Computed values

Crystal & System & Theory & Remark & Result \\
\hline
reduced-density amorphous InGaZnO4 (ρ = 4.75 g cm⁻³) & In atom (with a share of the trapped electrons; neighbours O at 2.04, 2.12 and 2.17 Å; nearest metal In at 2.77 Å; 2.07 Å from the defect) at an O vacancy (charge 0; the missing O was bonded to 2 In and 1 Zn; nearest metals In at 2.1 Å, In at 2.2 Å, Zn at 2.5 Å, Zn at 2.8 Å and Zn at 3.6 Å) & r2SCAN meta-GGA & not checked against measurements; a learned potential made the glass; with the core hole its sign may differ & ΔE_B(In 1s, initial state) with respect to the pristine-film In average 0.57 eV; defect-induced initial-state shift in the In 1s binding energy of the same atom 0.25 eV \\
amorphous mixed oxide of indium, gallium and zinc in the atomic proportions 3:1:2 & In atom (bonded to 5 O; 3.70 Å from the defect) at an O vacancy holding one H (charge +1; as H on metal; the missing O was bonded to 1 In, 1 Ga and 2 Zn; nearest metals Zn at 2.0 Å, Zn at 2.0 Å, In at 2.5 Å, Ga at 2.9 Å and Ga at 3.2 Å) & r2SCAN meta-GGA & not checked against measurements; a learned potential made the glass; without the cell's charged background, about 0.2 eV higher per unit of positive charge; with the core hole its sign may differ & ΔE_B(In 1s, initial state) with respect to the pristine-film In average 0.09 eV; defect-induced initial-state shift in the In 1s binding energy of the same atom -0.20 eV \\
amorphous oxide of In and Ga in the atomic ratio 3:1 & In atom (bonded to 5 O; to 6 O without the defect; 2.69 Å from the defect) at an O vacancy holding two H (charge +2; as one H on metal and a hydroxyl; the missing O was bonded to 2 In and 2 Ga; nearest metals Ga at 2.0 Å, In at 2.2 Å, Ga at 2.2 Å, In at 2.7 Å and Ga at 3.4 Å) & r2SCAN meta-GGA & not checked against measurements; a learned potential made the glass; without the cell's charged background, about 0.2 eV higher per unit of positive charge; with the core hole its sign may differ & ΔE_B(In 1s, initial state) with respect to the pristine-film In average 0.13 eV; defect-induced initial-state shift in the In 1s binding energy of the same atom 0.09 eV \\
amorphous In2O3 (a-In2O3) & In atom (bonded to 5 O; 2.14 Å from the defect) at an O vacancy (charge +2; the missing O was bonded to 4 In; nearest metals In at 2.1 Å, In at 2.2 Å, In at 2.3 Å, In at 2.7 Å and In at 3.5 Å) & r2SCAN meta-GGA & not checked against measurements; a learned potential made the glass; the structure isn't a minimum in HSE06; includes a lasting rearrangement of the glass; without the cell's charged background, about 0.2 eV higher per unit of positive charge; with the core hole its sign may differ & ΔE_B(In 1s, initial state) with respect to the pristine-film In average 0.34 eV; defect-induced initial-state shift in the In 1s binding energy of the same atom 0.39 eV \\
amorphous mixed oxide of indium, gallium and zinc in the atomic proportions 2:1:1 & In atom (bonded to 6 O; 2.69 Å from the defect) at interstitial H (charge -1; as a hydroxyl; nearest metals In at 2.6 Å, In at 2.7 Å, Zn at 2.8 Å, Ga at 2.8 Å and Zn at 3.2 Å) & r2SCAN meta-GGA & not checked against measurements; a learned potential made the glass; it may ionize in a larger cell; metals trap two of the electrons, and in HSE06 such forms are almost never as stable as charge +1; without the cell's charged background, about 0.2 eV higher per unit of positive charge; with the core hole its sign may differ & ΔE_B(In 1s, initial state) with respect to the pristine-film In average -0.23 eV; defect-induced initial-state shift in the In 1s binding energy of the same atom 0.04 eV \\
amorphous mixed oxide of indium, gallium and zinc in the atomic proportions 10:1:1 & In atom (bonded to 5 O and 1 H; to 5 O without the defect; 1.83 Å from the defect) at interstitial H (charge -1; as H on metal; nearest metals In at 1.8 Å, In at 1.8 Å, In at 3.2 Å, In at 3.3 Å and In at 3.5 Å) & r2SCAN meta-GGA & not checked against measurements; a learned potential made the glass; usually not the lowest form at this charge; includes a lasting rearrangement of the glass; without the cell's charged background, about 0.2 eV higher per unit of positive charge; with the core hole its sign may differ & ΔE_B(In 1s, initial state) with respect to the pristine-film In average -0.30 eV; defect-induced initial-state shift in the In 1s binding energy of the same atom -0.35 eV \\
amorphous mixed oxide of indium, gallium and zinc in the atomic proportions 2:1:3 & In atom (bonded to 5 O; to 6 O without the defect; 3.70 Å from the defect) at interstitial H (charge -1; as H on metal; nearest metals Ga at 1.6 Å, Ga at 2.0 Å, Zn at 2.6 Å, Zn at 3.1 Å and In at 3.3 Å) & r2SCAN meta-GGA & not checked against measurements; a learned potential made the glass; usually not the lowest form at this charge; without the cell's charged background, about 0.2 eV higher per unit of positive charge; with the core hole its sign may differ & ΔE_B(In 1s, initial state) with respect to the pristine-film In average 0.24 eV; defect-induced initial-state shift in the In 1s binding energy of the same atom 0.17 eV \\
amorphous In-Ga-Zn oxide (In:Ga:Zn = 5:1:3) & In atom (bonded to 5 O; 2.88 Å from the defect) at interstitial H (charge +1; as a hydroxyl; nearest metals Zn at 2.4 Å, In at 2.7 Å, In at 2.9 Å, In at 2.9 Å and In at 2.9 Å) & r2SCAN meta-GGA & not checked against measurements; a learned potential made the glass; includes a lasting rearrangement of the glass; without the cell's charged background, about 0.2 eV higher per unit of positive charge; with the core hole its sign may differ & ΔE_B(In 1s, initial state) with respect to the pristine-film In average 0.05 eV; defect-induced initial-state shift in the In 1s binding energy of the same atom -0.16 eV \\
amorphous In-Ga-Zn oxide (In:Ga:Zn = 2:2:1) & In atom (neighbours O at 2.11, 2.13, 2.14, 2.17 and 2.30 Å; nearest metal Ga at 3.04 Å), defect-free, quenched sample 8 & r2SCAN meta-GGA & not checked against measurements; a learned potential made the glass & ΔE_B(In 1s, initial state) with respect to the pristine-film In average 0.54 eV \\